DFT results

1. CuTe4Y5 (I4/m, tetragonal): r2SCAN+rVV10 net spin moment 0.0 μB/atom
2. Cs2CuNbTe4 (Fddd, orthorhombic): r2SCAN+rVV10 net spin moment 0.0 μB/atom
3. SrBi2Ta2O9 (I4/mmm): r2SCANh net spin moment 0.0 μB/atom
4. BaSr2Y2Cu2PtO10 (C2/m): r2SCAN+U net spin moment 0.0 μB/atom
5. Cu2S2SeZr (C2/m, monoclinic): DFT (r2SCAN) net spin moment 0.0 μB/atom
6. ZnBeTe2 (P-4m2): hybrid DFT (HSE06) net spin moment 0.0 μB/atom
7. CaHf3O (Cmcm): DFT (r2SCAN) net spin moment 0.0 μB/atom
8. AsCrTi (P-62m, hexagonal): DFT (r2SCAN) net spin moment 0.7 μB/atom
9. BiClO2Sr (Cmcm, orthorhombic): r2SCAN+rVV10 net spin moment 0.0 μB/atom
10. Ba2Al (C2/m): optB86b-vdW net spin moment 0.0 μB/atom
11. AlInS2Se (Cmc2_1, orthorhombic): hybrid DFT (HSE06) net spin moment 0.0 μB/atom
12. BiLiO4Pd2 (P4/nmm, tetragonal): hybrid DFT (HSE06) net spin moment 0.0 μB/atom
13. Ba3Lu2In2O9 (R32): DFT (r2SCAN) net spin moment 0.0 μB/atom
14. MgNSr (Cmcm, orthorhombic): DFT (r2SCAN) net spin moment 0.0 μB/atom
15. Zn2GeSe4 (I-4): r2SCAN+rVV10 net spin moment 0.0 μB/atom
16. AuCuMgSiTe4 (I-4, tetragonal): HSE06+D3 net spin moment 0.0 μB/atom